## Hf4GaGeC2 in P-6m2, Zr substituting for Hf (site 2 of 2), 1 in 16
HSE06 results
remark: doubtful: it includes the strain energy of another functional's geometry
substitution energy: -0.04 eV

## CaIrB in C2/m, (100) surface, 10.4 Å film
r2SCAN+SOC results
computed band-gap energy: 0.00 eV

## rhombohedral CoAg₂Al₂ in R3m, rhombohedral, substitutional copper on the cobalt site (Cu_Co), 1 out of 7
PBEsol+DMFT results
maximum dynamically screened moment of a d shell in the paramagnetic state: 0.602 μB
largest instantaneous d-electron local moment: 1.502 μB

## hexagonal La₃AgAl₃Ge₂ in P6̄2m, hexagonal, (101̄0) slab, film 12.6 angstroms in thickness
r2SCAN results
average nearest-neighbor distance ⟨dNN⟩: 2.819 angstrom
geometric slab thickness excluding atomic radii: 11.66 angstrom
separation of the closest pair of atoms: 2.606 angstrom

## monoclinic Sn₂GeSiO₈ in P2/m, monoclinic, neutral germanium vacancy (V_Ge), 48 atoms per supercell, pure elements as reference
MACE-MPA-0 (machine-learned potential) results
defect formation energy: 10.10 eV

## trigonal Y₃Au₂Al₃ in P31m, trigonal
OFR2 results
electronic density of states near the Fermi level (within about 0.4 eV): 0.629 states/eV per atom

## rhombohedral Zn₅S₂SeTe₂ in R3m, rhombohedral, (112̄0) slab, film 8.1 angstroms in thickness
N12 results
remark: doubtful: it includes the strain energy of another functional's geometry
surface formation energy: 0.14 J/m^2

## Ba2ZrSnO6 in Fm-3m
PBEsol results
compression modulus: 159 GPa

## tetragonal Sc₂Au₃Ag in P4mm, tetragonal, (1 1 0) slab, film 12.4 angstroms in thickness
HSEsol results
work function: 4.31 eV

## Ti4Mo2Ge5 in C2/c
r2SCAN results
electronic density of states near the Fermi level (within about 0.4 eV): 0.579 states/eV per atom

## monoclinic Pb₄Sn₃S₅Se₂ in Cm, monoclinic
HISS results
computed largest spacing between adjacent energy levels near the Fermi level: 0.417 eV
computed gap between the highest occupied and lowest unoccupied levels: 0.417 eV

## Ta4GaSe4S4 in F-43m
r2SCAN results
formation energy: -1.05 eV per atom

## tetragonal Ti₄ZnGa₁₁ in P4mm, tetragonal, substitutional niobium on the titanium site (Nb_Ti) (site 3 of 4), 12.5% Nb-doped
r2SCAN results
unit-cell edge length a: 3.834 angstrom
c: 16.70 angstrom
mean dopant-site bond length (CN = 12): 2.774 angstrom
atomic volume change ΔΩ/Ω0: 0.283 %

## orthorhombic Sn₅Ge₉ in Imm2, orthorhombic, substitutional antimony on the tin site (Sb_Sn) (site 3 of 5), 1 out of 10
rev-vdW-DF2 results
electronic density of states near the Fermi level (within about 0.4 eV): 0.180 states/eV per atom

## monoclinic Na₂Li₂HfO₄ in C2/m, monoclinic, neutral sodium vacancy (V_Na), 27-atom simulation cell
mBJ results
total spin magnetic moment of the cell: 1 μB
largest local spin magnetic moment μ_spin: 0.447 μB

## wurtz-kesterite Li₂CoSnS₄, neutral tin vacancy (V_Sn), 32-atom simulation cell
PBEsol results
remark: doubtful: the moment doesn't fit the electron count, so bands are partly filled on this k-mesh
total spin magnetic moment of the cell: 13.74 μB
largest local spin magnetic moment μ_spin: 2.278 μB